DFT results

| crystal | theory | remark | Q = E_f + Em along [001] (E_f = 0 if no defect must form) [eV] | Q = E_f + Em along [1-20] (E_f = 0 if no defect must form) [eV] | minimum activation energy over directions, referenced to bulk diffusion [eV] | lowest grain-boundary diffusion activation energy relative to bulk, including the segregation energy [eV] |
|---|---|---|---|---|---|---|
| Be diffusion along the Σ5 (210)[001] symmetric tilt grain boundary in fcc Rh | RPBE | the same calculation in r2SCAN missed its lab check | 1.59 | 2.16 | -1.19 | -2.32 |